First-principles data

According to GGA-PBEsol, neutral hydrogen at an interstitial site in α-Fe (32-atom supercell, referenced to the pure elements) has a ΔEf of 0.19 eV.
According to GGA-PBEsol, the neutral sulfur vacancy (next to 1 Ga and 3 Li) in LiGaS2 (P3m1) (36-atom supercell, referenced to the pure elements) has a ΔEf of 1.23 eV.
According to r²SCAN, a neutral Sn-on-Ge antisite in Mg2SnGeO6 (R3) (40-atom cell, from the pure elements) (remark: doubtful: it includes the strain energy of another functional's geometry) has a ΔEf of 0.10 eV.
According to LAK, a neutral Zn vacancy in defect chalcopyrite ZnGa2S4 (I-4) (35-atom cell, from the pure elements) (remark: doubtful: it includes the strain energy of another functional's geometry) has a ΔEf of 4.64 eV.
At the SevenNet-l3i5+D3(BJ) (machine-learned potential) level, the neutral indium vacancy in ordered In0.5Al0.5As0.5Sb0.5 (R3m) (28-atom supercell, referenced to the pure elements) shows a ΔEf of 1.64 eV.
At the r²SCAN level, neutral aluminum on the gallium site in ordered Ga0.5Al0.5P (P-4m2) (32-atom supercell, referenced to the pure elements) (remark: doubtful: it includes the strain energy of another functional's geometry) shows a ΔEf of -0.50 eV.
According to MACE-MPA-0 (machine-learned potential), the neutral carbon self-interstitial in Nb2SC MAX phase (32-atom supercell, referenced to the pure elements) has a ΔEf of 2.93 eV.
According to optB88-vdW, a neutral Mo vacancy in TaMoS3Se (P3m1) (24-atom cell, from the pure elements) (remark: doubtful: it includes the strain energy of another functional's geometry) has a ΔEf of 5.15 eV.
According to MACE-MPA-0 (machine-learned potential), the neutral boron vacancy in calcite-type GaBO3 (40-atom supercell, referenced to the pure elements) has a ΔEf of 10.30 eV.
At the SCAN level, neutral copper at an interstitial site in Pb3SSeTe (P3m1) (24-atom supercell, referenced to the pure elements) (remark: doubtful: it includes the strain energy of another functional's geometry) shows a ΔEf of 1.14 eV.
According to GGA-PBE, neutral tantalum on the ruthenium site in TaRuN (P4/nmm) (24-atom supercell, referenced to the pure elements) has a ΔEf of -1.77 eV.
At the GGA-PBE level, the neutral selenium self-interstitial in TeSe5 (P1) (30-atom cell, Te-rich growth conditions) shows a ΔEf of 0.76 eV.